Calculated properties

pristine p(2×2)-reconstructed Si(100) with buckled dimers, S atom (bonded to 2 Si of the surface) of adsorbed atomic S, coverage 0.85 × 10¹⁴ cm⁻²; r2SCAN ΔSCF on r2SCAN+rVV10 geometries (remark: its lab check passed, but had no case like this); S 2p3/2 core ionization energy (relative to the vacuum level of the surface with no adsorbate, calibrated using one experimental peak): 166.60 eV
rock salt GaN with Ca on 25% of the cation sites and Ti on 25% of the cation sites, stress-free, one quasi-random Ga24Ca12Ti12N48 cell; r2SCAN+rVV10; average effective coordination number of Ga: 4.4; mean Ga bond length: 2.040 Å; average effective coordination number of Ti: 4.8; mean Ti bond length: 2.040 Å; average effective coordination number of Ca: 5.8; mean Ca bond length: 2.399 Å
gaseous Ta(OEt)⁺, quartet, cation of: ethoxotantalum; B2GP-PLYP-D3(BJ)//ωB97X-D3(BJ) (remark: the doublet is spin-contaminated, so the true gap may differ much; a ground state's spin is unsure); doublet–quartet electronic energy gap (ED − EQ): 0.10 eV
hydroxylated α-cristobalite SiO2(101) (single silanols, 4.9 OH/nm²), C atom (in C4H11N2, which has no bond to the surface; bonded to 3 H and N; one of 2 alike) of reacted N,N'-dimethylacetamidine (turned into C4H11N2 (with H from the slab, with no bond to the surface)), coverage 0.61 × 10¹⁴ cm⁻²; PBEsol ΔSCF on r2SCAN+rVV10 geometries (remark: not checked against measurements; other products may be lower); core-level C 1s binding-energy shift (relative to C bonded to 3 H and N in gaseous HMe-amd, 1.45 Å from its heavy neighbour): 0.52 eV
rutile TiO2 with 1 Ga for Ti and 1 Cl for O in 8 formula units, lowest arrangement found, stress-free, space group Cm, the ideal rutile cell's axes a ≤ b; PBEsol (remark: the same calculation in r2SCAN+rVV10 missed its lab check; the cell is polar, so this may be a frozen ferroelectric's response; undoped rutile TiO2 comes out much too soft); soft-mode wavenumber along a: 46 cm-1; soft-mode frequency along the b axis: 46 cm-1; soft-mode frequency (E ∥ c): 125 cm-1; fractional soft-mode contribution to ε_ion along a: 0.47; soft-mode share of the b-axis lattice permittivity: 0.47; fraction of the c-axis ionic permittivity due to the soft mode: 0.35
a-InGaZnO (In:Ga:Zn = 5:1:3), O atom (neighbours Ga at 1.84 Å (which has 4 O), In at 2.18 Å (6 O), In at 2.20 Å (6 O), Zn at 2.21 Å (4 O)), melt-quench model no. 1, without defects, 1 eV smearing, energy calibration from the experimental ZnO peak position; LAK with a full core hole on r2SCAN geometries (remark: not checked against measurements; a learned potential made the glass); oxygen K-edge photoabsorption cross section at peak 1 of 2: 1.30 Mb; σ_peak (O K-edge, 2nd of 2 peaks): 0.67 Mb
interstitial H near the interface of nitrided SiO2 on 4H-SiC(11-20), 1.5 Å into the 4H-SiC from interface 2, bonded to 1 N at charge +1, bonded to 2 Si at charge -1; HSE06 (remark: one site in one model; a metastable level; this method missed its lab check; includes rebonding); vertical 0-to-+1 level measured from the valence band maximum of 4H-SiC: 0.46 eV; E(q = +1, geometry of q = 0) − E(q = +1, relaxed geometry): 1.63 eV; ΔQ (+1/0): 6.9 amu^½ Å
β-Si3N4(0001) termination carrying 6.0 NH2 + 6.0 NH per nm², surface N atom (bonded to H and Si, and to Si of the adsorbate; accepting an H bond from N, donating an H bond to N; level with the adsorbate-free surface's top heavy atom) beside the adsorbed product of the step N-H* + SiMe3Cl → N-SiMe3* + HCl, coverage 0.67 × 10¹⁴ cm⁻²; r2SCAN on r2SCAN+rVV10 geometries (remark: the product may have lower forms); Bader charge on N in the ground state: -2.04 e; Bader charge on core-ionised N, counting the hole's positive charge: -1.60 e
fcc copper(111) / fcc rhodium(111), listed from the bottom up, coherent, strained by up to 3.1%, close-packed rows parallel; r2SCAN + Landauer transport (remark: this method missed its lab check; an idealized interface); resistance-area product: 0.380 fΩ m²; 1 − T̄ for electrons incident from the lower Cu (T̄ = mean transmission probability): 14.0 %; mean electron reflection probability for incidence from the upper Rh: 58.5 %; conductance per area from the Landauer formula: 0.9545 ×10¹⁵ S/m²
8-formula-unit SrTiO3 perovskite supercell with 4 Ca substituted for Sr, one quasi-random cell, (001) film clamped to the lattice of SrMoO3, space group Pm, pseudocubic axes a ≤ b; r2SCAN+rVV10 (remark: not checked against measurements; the perovskite cell's tilts and polarity may come from its cation order; for one orientation of the dopants); average bond angle at anions shared by neighboring octahedra: 160.0 °
amorphous InGaZnO4 of low density (4.75 g/cm³), O atom (bonded to 2 In and 1 Ga; to 2 In, 1 Ga and 1 Zn without the defect; 3.87 Å from the defect) at interstitial H (charge -1; as H on metal; nearest metals Ga at 1.6 Å, In at 2.6 Å, Zn at 2.7 Å, In at 3.4 Å and Ga at 3.6 Å); HSE06 on r2SCAN geometries (remark: such values missed their lab check; a learned potential made the glass; usually not the lowest form at this charge); NQCC C_Q for ¹⁷O: 4.72 MHz
SiH4 on the Co/Si-terminated (100) surface of CoSi; optB88-vdW//rev-vdW-DF2 (remark: the same calculation in rev-vdW-DF2 missed its lab check on binding energies); G_ads (harmonic), 10 Pa, 200 °C: 0.18 eV; G_ads (harmonic), 10 Pa, 300 °C: 0.41 eV; G_ads (harmonic), 10 Pa, 400 °C: 0.64 eV
amorphous In-Ga-Zn oxide (In:Ga:Zn = 10:1:1), O atom (bonded to 3 In and 1 Ga; 3.47 Å from the defect) at interstitial H (charge -1; as H on metal; nearest metals In at 1.8 Å, In at 2.1 Å, In at 2.9 Å, In at 2.9 Å and In at 3.2 Å); HSE06 on r2SCAN geometries (remark: such values missed their lab check; a learned potential made the glass; usually not the lowest form at this charge); NQCC C_Q for ¹⁷O: 2.94 MHz
Al(CH3)BrCl(ads) on Al3Ta(110) with Al termination; detailed balance with unit sticking on rev-vdW-DF2 (remark: this method missed its lab check on binding energies); desorption rate constant at 200 °C, log10(k/s⁻¹): -3.6; desorption rate constant at 300 °C, log10(k/s⁻¹): 0.0; desorption rate constant at 400 °C, log10(k/s⁻¹): 2.5
the gas-phase dissociation LaCl3(C2H4) → LaCl3 + C2H4; ωB97M-V//ωB97X-D3(BJ) (remark: not checked against measurements); dissociation energy at 0 K: 0.68 eV
reaction Mo(OH)* → Mo* + OH* on Mo/N-terminated β-Mo2N(001); optB88-vdW//rev-vdW-DF2 (remark: this method puts whole depositions too far uphill); reaction energy at infinite separation of the adsorbed species: 0.69 eV